DFT results

crystal; space group; method; result
CsAgMn2I8; R-3; r2SCAN+U+rVV10; net spin moment 0.67 μ_B/atom
LaAu2Ge; P63/mmc; r2SCAN; "shortest Au–Ge distance 2.80 Å; shortest La–Au distance 3.10 Å"
Zr2GeSi; P21/m; r2SCAN; "CIE L* 75; a* (CIELAB colour) 0.00; CIELAB yellow-blue coordinate b* 2; C* 2"
K3Na2SnBi3; Ibca; r2SCAN+rVV10 shifted to the HSE06 gap; "zero-frequency electronic refractive index 3.42; electronic part of the relative permittivity (εel) 11.7; real refractive index (589 nm) 3.17; long-wavelength Δn 0.493; birefringence at 589 nm 0.955; absorption threshold for vertical transitions at α = 1 μm⁻¹ 0.53 eV"